First-principles data

Calculations on MnRhAsO (No. 129) with DFT-r2SCAN yield a lattice constant a of 3.954 angstrom and a unit-cell edge length c of 8.917 angstrom.
Calculations on tellurium substituting for iodine (Te_I) (next to 5 Na and 1 Tl) in Na3TlI4 (sodium thallium iodide) (No. 65) (6.25% Te doping) with DFT-r2SCAN yield a lattice constant a of 9.422 angstrom, a b-axis length of 13.21 angstrom, a unit-cell edge length c of 4.647 angstrom, a mean distance between the dopant and its 6 nearest neighbours of 3.244 angstrom and a volumetric strain based on volume per atom of -0.867 %.
With DFT-HSE06, we obtain for zinc monoxide (No. 108) a lattice constant a of 6.407 angstrom, a unit-cell edge length c of 5.213 angstrom, a mass per unit volume of 5.052 g/cc, a mean nearest-neighbour distance of 1.911 angstrom and a shortest interatomic distance of 1.911 angstrom. In the lab, ZnO (P63mc) shows a density of 5.61 g/cm³ (bulk).
Calculations on ordered W0.75Mo0.25Si2 (No. 65) with DFT-r2SCAN yield a lattice constant a of 6.428 angstrom, a b-axis length of 15.61 angstrom and a unit-cell edge length c of 3.210 angstrom.
Calculations on antimony substituting for selenium (Sb_Se) in a sheet of HgTeSe2 (substituted fraction x = 1/24) with DFT-HSE06 yield a lattice constant a of 4.053 angstrom, a b-axis length of 6.792 angstrom, a thickness excluding van der Waals radii of 3.419 angstrom, an average nearest-neighbor distance at the doped site of 2.695 angstrom and a per-atom area change ΔA/A_0 of 2.344 %.
With DFT-r2SCAN, we obtain for HP2-silicon(IV) sulfide (No. 14) a lattice constant a of 7.388 angstrom, a b-axis length of 7.524 angstrom, a unit-cell edge length c of 15.08 angstrom and an angle β between the conventional lattice vectors a and c of 101.9 °.
Calculations on Ge3S2Se (No. 11) with r²SCAN+rVV10 yield a lattice constant a of 5.782 angstrom, a b-axis length of 3.665 angstrom and a unit-cell edge length c of 12.43 angstrom.
Calculations on CaOBr (No. 12) with HSE06+D3 yield a lattice constant a of 6.342 angstrom, a b-axis length of 4.438 angstrom, a unit-cell edge length c of 9.463 angstrom, a mass per unit volume of 3.417 g/cc, a mean nearest-neighbour distance of 2.245 angstrom and an angle β between the conventional lattice vectors a and c of 97.04 °.
With DFT-r2SCAN, we obtain for As substituting for Ge in Zr3Ti3Ge2Si (P31m) (1 in 12) a lattice constant a of 7.036 angstrom, a unit-cell edge length c of 3.761 angstrom, a mean distance between the dopant and its 9 nearest neighbours of 2.807 angstrom and a volumetric strain based on volume per atom of -0.144 %.
Calculations on vanadium substituting for niobium (next to 12 Cr, 3 Nb and 1 W) in intermetallic Nb3WCr8 (No. 156) (substituted fraction x = 1/9) with DFT-r2SCAN yield a lattice constant a of 4.842 angstrom, a unit-cell edge length c of 7.952 angstrom, a mean distance between the dopant and its 16 nearest neighbours of 2.854 angstrom and a volumetric strain based on volume per atom of -0.849 %.
Calculations on FeIr3Zn2 (Cmmm) with DFT-r2SCAN yield a lattice constant a of 4.244 angstrom, a b-axis length of 12.73 angstrom and a unit-cell edge length c of 5.990 angstrom.
With DFT-r2SCAN, we obtain for Si substituting for C (site 1 of 2) in Nb4AlC3 (P63/mmc) (4.17% Si) a lattice constant a of 3.160 angstrom, a unit-cell edge length c of 24.34 angstrom, a mean distance between the dopant and its 6 nearest neighbours of 2.404 angstrom and a volumetric strain based on volume per atom of 1.412 %.
With DFT-r2SCAN, we obtain for zincblende indium monophosphide a lattice constant a of 5.905 angstrom. Experimentally, it has a = 5.869 Å (zincblende, table headed low temperature).
Calculations on arsenic substituting for sulfur (As_S) (site 2 of 2) in Pt3S2Se2Te2 (No. 156) (substituted fraction x = 1/8) with r²SCAN+D3(BJ) yield a lattice constant a of 3.801 angstrom, a unit-cell edge length c of 15.14 angstrom, a mean distance between the dopant and its 3 nearest neighbours of 2.538 angstrom and a volumetric strain based on volume per atom of -0.728 %.
Calculations on calcium substituting for barium (Ca_Ba) (5-fold site) in Ba2YO3F (No. 129) (substituted fraction x = 1/8) with DFT-r2SCAN yield a lattice constant a of 4.349 angstrom, a unit-cell edge length c of 13.52 angstrom, a mean distance between the dopant and its 5 nearest neighbours of 2.427 angstrom and a volumetric strain based on volume per atom of -1.845 %.
Calculations on lead substituting for palladium (Pb_Pd) in Ba6PdN (barium palladium nitride) (No. 12) (16.7% Pb doping) with DFT-r2SCAN yield a lattice constant a of 7.803 angstrom, a b-axis length of 13.53 angstrom, a unit-cell edge length c of 7.497 angstrom, a mean distance between the dopant and its 6 nearest neighbours of 3.450 angstrom and a volumetric strain based on volume per atom of 0.669 %.